First-principles data

RPBE run on diamond-cubic germanium, F–As complex (F_i–As_Ge), at the measured lattice, charge 0, C3v symmetry, local vibrational mode: the only one, mainly a stretch of Ge-F (remark: the cell may be too small) finished: harmonic frequency calculated in the 64-atom host supercell with one k-point = 304 cm⁻¹
DFT-r2SCAN run on monoclinic ZrO2 (space group P21/c), interstitial Ta finished: r_min(Ta–O), charge state q = 0 = 2.06 Å
r2SCAN+rVV10 run on amorphous Al2O3 with 7.2 F/nm², ligand transfer F* + GeCl4 → Cl* + GeFCl3, which hands Cl to a top Al atom (originally bonded to 2 O and 2 F), 1.11 nm² surface cell (remark: this method missed its lab check on barriers; a lower path may exist; one patch of a glass that a learned potential made; the surface is metastable, as it has a lower form) finished: activation energy from the adsorbed state = 0.82 eV, transition-state energy vs. reactants at infinite separation = 0.22 eV, barrier for the reverse step, starting from the adsorbed products = 0.29 eV, effective barrier including desorption, defined as the largest rise from any state to a later state = 0.91 eV
DFT-r2SCAN run on GaN (space group P63mc), Co on Ga's site at the threading edge (a-type) dislocation, Burgers vector 1/3⟨11-20⟩, line along [0001], glide plane (1-100), core structure: 8 ring, one defect per 10.4 Å of line finished: dNN(Co) at the dislocation core, q = -1 = 2.02 Å, Loewdin partial charge of the cobalt atom at the dislocation core, for overall defect charge -1 = 1.24 e, Hirshfeld magnetic moment of Co at the dislocation core in charge state -1 = 2.57 μ_B, core-centre distance of the minimum-energy site, charge -1 = 2.4 Å, excess Voronoi volume of its most stable site in the clean dislocation core, for charge state -1 = 15.6 %
r2SCAN molecular dynamics run on IGZO (InGaZnO4), O recoil, layered Ga/Zn-ordered structure (b < a < c), PKA bonded to 1 Ga and 3 In, 182-atom supercell at 0 K, recoil along [1 -0.25 -0.31], 65° from aiming at a bonded neighbour, passing 0.7 Å from the O atom 4.5 Å ahead finished: maximum PKA displacement at a recoil energy of 11.9 eV = 2.88 Å, maximum PKA displacement at a recoil energy of 14.3 eV = 4.13 Å
DFT-r2SCAN run on a Ge dangling bond (backed by two Si and one Ge) near the interface of SiO2 on relaxed Si0.5Ge0.5(001), 0.5 Å into the Si0.5Ge0.5 from interface 2, total charge 0, reaction: Ge-H → bare Ge + H in a nearby bond (remark: one path at one site in one model; more than one step, with one saddle converged; the same calculation in HSE06 missed its lab check) finished: ΔE‡ (forward) = 2.19 eV
r2SCAN-D4/SMD//B3LYP-D4 run on Si nitride Si-N bond cleavage by H2F3⁻ (Si(NHSiH3)(NH2)2-NH2 cluster, aqueous phase), 3 additional explicit water molecules, 1 M etchant, associative pathway, not the lowest path found (remark: this method missed its lab check; ωB97M-V's Si-N barriers are far below those from measured etch rates) finished: ΔG‡(25 °C, largest rise from reactants or any earlier minimum) = 27.3 kJ mol⁻¹
r2SCAN on HSE06 geometries run on diamond (carbon), Be–Be complex (Be_C–Be_C), charge +1, spin 1/2, about Cs symmetry, nucleus: C with 4 C at 1.51 to 1.56 Å, 1.51 Å from the atom with the most spin (remark: in a test radical the isotropic part was over 25% off the all-electron value) finished: carbon-13 contact hyperfine coupling = -10.7 MHz, anisotropic ¹³C HFC A_aniso (A∥ = A_iso + 2A_aniso) = 1.36 MHz
RPBE run on single In adatom on the Ni(111) surface finished: distance to the closest Ni atom at the energetically most favorable site = 2.69 Å, vertical distance above the outermost atom of the clean surface, at the minimum-energy site = 2.28 Å, Bader charge at the preferred adsorption site = 0.41 e, adatom local spin magnetic moment, magnitude, by Hirshfeld analysis at the energetically most favourable site = 0.12 μ_B, E_hcp − E_fcc = 0.001 eV
r2SCAN+rVV10 with HSE06 band edges run on ordered Mg0.75Cd0.25Te (space group P-43m), interstitial Ta, alloy with ordered site occupancies (remark: a lower state may be missing; such peaks were too low in GaN) finished: PL band maximum ħω_max for radiative capture of a VBM hole in charge state +1 = 1.39 eV
optB86b-vdW on r2SCAN geometries run on rhenium (Re) (space group P63/mmc), vacancy-mediated Zr diffusion, occupying the Re lattice site, associated with a missing Re atom (remark: the same calculation in r2SCAN missed its lab check on differences between solutes) finished: activation energy for diffusion including vacancy formation, thermal equilibrium vacancies = 4.45 eV, Q at fixed vacancy concentration = 1.12 eV
r2SCAN with a full core hole run on amorphous In-Ga-Zn oxide (In:Ga:Zn = 1:2:1), O atom (neighbours Ga at 1.80 Å (which has 4 O), Zn at 1.90 Å (4 O), Zn at 1.93 Å (4 O)), defect-free, quenched sample 6, 1 eV broadening, energy scale calibrated to ZnO's measured peak (remark: such values missed their lab check; a learned potential made the glass) finished: O K-edge onset energy (σ = 0.25 Mb) = 532.17 eV, absorption-weighted mean photon energy ⟨E⟩ at the O K edge from 528 to 548 eV = 538.58 eV, position of the 1st of 2 absorption peaks at the O K edge = 534.8 eV, energy of the 2nd of 2 peaks in the O K-edge XANES = 538.0 eV
DFT-HSE06 run on ordered Hf0.5Zr0.5O2 (space group Pc), Ta–F complex (Ta_Hf–F_O), polar orthorhombic phase, Hf and Zr in alternate (001) planes, charge -1, spin 1/2, on the O site with 2 Hf and 2 Zr at a mean 2.19 Å, about C1 symmetry, nucleus: F with 2 Zr at 2.16 to 2.33 Å, 1 Hf at 2.21 Å and 1 O at 2.47 Å, part of the defect, 3.08 Å from the atom with the most spin (remark: this charge is never the stable one; in a test radical the isotropic part was over 25% off the all-electron value) finished: ¹⁹F isotropic hyperfine interaction A_iso = 17.8 MHz, anisotropic ¹⁹F hyperfine constant b (A∥ = a + 2b) = 3.63 MHz
r2SCAN+rVV10 run on a-GeS2, reaction Ge-S + NH3 → Ge-NH2 + H-S of one molecule with one Ge-S bond, for one 2.15 Å Ge–S bond chosen for its low-energy transition state, attacked Ge coordinated by 3 S, leaving S by 2 Ge, Ge–S–Ge angle 105° (remark: a learned potential made the glass; other bonds change too; includes a settling of the glass itself) finished: change in zero-point energy on reaction (from the free molecule and the empty glass) = -0.02 eV
DFT-PBEsol run on rutile GeO2 (space group P42/mnm), S migration by the vacancy mechanism, path: the lowest for long-range travel within one plane, on O's site, paired with a vacancy of O, charge +2 (remark: a rival form or path lies close; not checked against measurements) finished: lowest principal value of the migration dipole tensor, P_saddle − ⟨P_ground⟩ with the ground state averaged over its orientations (positive when it dilates the lattice) = -0.8 eV, intermediate principal value of the saddle-point elastic dipole tensor relative to the orientation-averaged ground state (positive = expansive) = 5.5 eV, largest principal value of the saddle-point elastic dipole tensor relative to the orientationally averaged ground-state dipole tensor (positive for lattice expansion) = 7.5 eV
rev-vdW-DF2 on r2SCAN+rVV10 geometries run on a-Nb2O5, reaction Nb-O + NH3 → Nb-NH2 + H-O of one molecule with one Nb-O bond, for the bond with the lowest-energy transition state found (remark: barely checked against measurements; a learned potential made the glass; probably about 0.2 eV too low, to judge by coupled cluster on molecules; the search is unsure in glasses with a metal) finished: activation energy relative to the molecule's lowest-energy state next to the bond = 1.20 eV
ωB97X-D3(BJ) run on the product complex of the gas-phase ligand exchange WH3Cl2 + SiH4 → WH4Cl + SiH3Cl, doublet finished: Mayer BO (H-Si, shorter additional reactant–reactant bond) = 0.27, length of the longer additional bond between the reactants (H-Si) = 1.86 Å, Mayer bond order of the longer additional H-Si bond between the two reactants = 0.27, sum of Hirshfeld atomic charges Σq over the fragment from reactant 1 = -0.04 e, fragment spin population of reactant 1 = 0.97
r2SCAN+rVV10 run on a-Si2N2O whose surface holds 1.7 NH2, 3.4 OH and 3.4 NH per nm², C atom (bonded to 3 H and Ga; one of 3 alike) of intact adsorbed GaMe3, adsorption density 0.85 nm⁻² (remark: one small patch, and a learned potential made the glass; the surface is metastable, as it has a lower form) finished: minimum C–H bond length = 1.09 Å, longest C–H bond length = 1.10 Å, interatomic distance between bonded C and Ga atoms = 1.98 Å, height above the topmost non-hydrogen atom of the adsorbate-free surface = 0.8 Å
r2SCAN+rVV10 run on Si(110) with a single hydrogen atom chemisorbed on each first-layer silicon atom, etch step Cl2(g) → Cl (on a further Si) + Cl (on the site's own Si and its neighbour Si), with the surface's Si-Si and Si-Si parted (the first reaction of Cl2 near the Si-Si back bond of (*Si)(*SiH)2SiCl), 1.25 nm² surface cell finished: ΔZPE‡ (relative to the adsorbed state) = -0.01 eV, zero-point correction to the barrier measured from the separated reactants = 0.00 eV, ΔE_ZPE of adsorption into the pre-reaction state = 0.01 eV, zero-point term in the energy of reaction, referenced to the separated reactants = 0.04 eV
LAK on r2SCAN geometries run on a-In–Ga–Zn–O with cation ratio In:Ga:Zn = 1:4:1, O atom (bonded to 2 Ga and 1 Zn at 1.80 to 1.94 Å), defect-free, melt-quenched sample 6 (remark: such values missed their lab check; a learned potential made the glass) finished: nuclear quadrupole coupling constant C_Q of ¹⁷O = 3.91 MHz
r2SCAN+rVV10 run on amorphous H12Si108 (a-Si:H, 10 at.% H), one Kr atom, at one cell's bottleneck, in a ring of 16 Si atoms, centred 1.36 Å from the nearest atom of the undisturbed glass, closest contact Kr to H 2.31 Å, at the transition state (remark: a learned potential made the glass) finished: harmonic wavenumber ν̃ of the highest-frequency guest mode in a rigid glass matrix = 170 cm⁻¹, guest harm. vib. freq. (2nd highest, glass fixed) = 120 cm⁻¹
DFT-r2SCAN run on hexagonal lanthanum oxide, N–Al complex (N_O–Al_La), charge +2, at a 4-fold site of O, C1 symmetry, local vibrational mode: the 3rd highest of 5, mainly a stretch of O-Al (remark: its lab check passed, but had no case like this) finished: ν_harm = 693 cm⁻¹, harmonic vibrational frequency with ¹⁸O substituted for ¹⁶O at an O site 1.79 Å from the defect Al atom = 675 cm⁻¹
RPBE//r2SCAN+rVV10 run on α-cristobalite SiO2(101) surface with 4.9 single silanol groups/nm², reaction O-H* + SnCl4 → O-SnCl3* + HCl (first ligand exchange), 1.63 nm² supercell (remark: r2SCAN+rVV10 missed its lab check on barriers) finished: activation energy from the adsorbed state = 1.07 eV, relative energy of the TS (separated reactants = 0) = 1.29 eV, ΔE‡_rev (adsorbed products → TS) = 0.50 eV, overall barrier for reaction and desorption, taken as the largest uphill energy difference from any earlier to any later state = 1.29 eV
B3LYP-D4/C-PCM run on fourth intermediate in the aqueous cleavage of the Si-O bond of SiF3-OAl(OH)2(H2O) (a cluster model of a silicate of Al) by H3PO4, 3 further explicit waters, etchant at 1 mol/L, associative path; at this point: adduct finished: d(Si–O) for the bond to the leaving group = 1.810 Å
optB88-vdW//rev-vdW-DF2 run on CF3C(O)2CHC(CF3)O* → CF3C(O)2CC(CF3)O* + H* on Ir(100) (remark: not checked against measurements) finished: ΔE_rxn (species adsorbed separately) = -0.12 eV
LAK on r2SCAN geometries run on a-In–Ga–Zn–O with cation ratio In:Ga:Zn = 4:1:1, O atom (bonded to 2 In and 2 Zn at 1.97 to 2.29 Å), defect-free, melt-quenched sample 5 (remark: such values missed their lab check; a learned potential made the glass; the sign means little, as η is near 1) finished: nuclear quadrupole coupling constant C_Q of ¹⁷O = -1.72 MHz
DFT-r2SCAN run on amorphous Ga2O3, O atom (bonded to 2 Ga; to 3 Ga without the defect; 3.97 Å from the defect) at interstitial H (charge -1; as a hydroxyl; nearest metals Ga at 2.4 Å, Ga at 2.6 Å, Ga at 2.6 Å, Ga at 2.7 Å and Ga at 2.8 Å) (remark: such values missed their lab check; a learned potential made the glass; metals trap two of the electrons; includes a lasting rearrangement of the glass) finished: nuclear quadrupole coupling constant C_Q of ¹⁷O = -4.59 MHz, asymmetry ηQ of the quadrupole coupling tensor = 0.61
DFT-r2SCAN run on cassiterite (tin dioxide), vacancy–Ta complex (V_Sn–Ta_Sn), most stable configuration of each charge state (remark: not checked against measurements) finished: E(3-/2-) - E_VBM = 1.23 eV, pressure coefficient of the (-2/-3) transition level relative to the valence band maximum = 10 meV/GPa, ∂(E_CBM − ε(-2/-3))/∂P = 44 meV/GPa
DFT-r2SCAN run on Mo segregated to the coincidence interface between Ir(111) and N-terminated wurtzite AlN(000-1), 0.77 nm² of interface per solute atom, surface cell ratio 4:3, relative rotation 30°, residual AlN strain 1% / 1% (remark: this method missed its lab check; an idealized interface, with no sites tried inside the AlN; the fracture surfaces are metastable) finished: change in Griffith work of interfacial separation per solute atom (Rice-Wang, negative if embrittling), solute on the iridium fracture surface = -0.17 eV, solute-induced change in work of separation, with the solute on the Ir side after fracture = -0.04 J/m2
TASK run on interstitial O near the SiO2/Al0.25Ga0.75N interfaces on both polar faces, 0.4 Å into the amorphous SiO2 from interface 2, the N face, (000-1), of Al0.25Ga0.75N against SiO2, bonded to 1 N + 1 Si at charge +1, bonded to 1 Al + 1 Ga + 1 Si at charge -2 (remark: one site in one model; shallow levels aren't counted; includes a wider rearrangement of the stack) finished: charge state with minimum formation energy at the Al0.25Ga0.75N VBM = 1 e, stable charge state for the Fermi level at the Al0.25Ga0.75N conduction band minimum = -2 e
r2SCAN+rVV10 run on t-phase (P42/nmc) ZrO2 with La and Sc dopants on 6.25% and 6.25% of the cation sites and compensating vacancies on 3.12% of the O sublattice, zero external stress, random alloy modelled by one Zr28La2Sc2O62 SQS (remark: the tetragonal cell is distorted, and is tetragonal only on average) finished: effective coordination of La atoms = 7.1, mean La bond length = 2.447 Å, effective coordination of Zr atoms = 6.7, mean Zr bond length = 2.152 Å, effective coordination of Sc atoms = 6.3, mean Sc bond length = 2.135 Å
LAK on r2SCAN geometries run on amorphous In-Ga-O with In:Ga = 2:1, Ga atom (bonded to 5 O at 1.86 to 2.06 Å), defect-free, melt-quenched sample 3 (remark: such values missed their lab check; a learned potential made the glass) finished: nuclear quadrupole coupling constant C_Q of ⁷¹Ga = 25.9 MHz